Calculated properties

| Formula | System | Functional | Remark | O 1s BE shift (initial state only) vs. mean O BE of the defect-free film [eV] | Change in the atom's initial-state O 1s binding energy on introducing the defect [eV] |
|---|---|---|---|---|---|
| amorphous InGaZnO4 of low density (5.53 g/cm³) | O atom (bonded to 3 Ga; 2.68 Å from the defect) at an O vacancy holding one H (charge -1; as H on metal; the missing O was bonded to 1 In, 1 Ga and 2 Zn; nearest metals Ga at 1.9 Å, Zn at 2.0 Å, In at 2.2 Å, Zn at 2.7 Å and Ga at 3.5 Å) | DFT-r2SCAN | not checked against measurements; a learned potential made the glass; it may ionize in a larger cell; metals trap two of the electrons, and in HSE06 such forms are almost never as stable as charge +1; without the cell's charged background, about 0.2 eV higher per unit of positive charge; with the core hole its sign may differ | 0.46 | -0.02 |